DFT results

otherwise H-terminated Si(001)-2×1, band of the umbrella of GeH3 bonded to Ge (mixed with the umbrella of GeH3 bonded to Si; one mode per cell) at the reacting site after the step Ge2H6(g) → GeH3* + GeH3* (at neighbouring atoms of two dimers in one row (bare Si and bare Ge)), 2.4 nm² cell
functional: rev-vdW-DF2
remark: not checked against measurements; the product may have lower forms
out-of-plane IR intensity per cell: 3.7 km/mol

hydroxylated α-cristobalite SiO2(101) (single silanols, 4.9 OH/nm²), band of the O-H stretch of weakly hydrogen-bonded OH bonded to Si (3 modes per cell) at the reacting site before the step O-H* + Hf(OMe)4 → O-Hf(OMe)3* + MeOH, 1.6 nm² cell
functional: r2SCAN+rVV10
remark: not checked against measurements
out-of-plane IR intensity per cell: 53 km/mol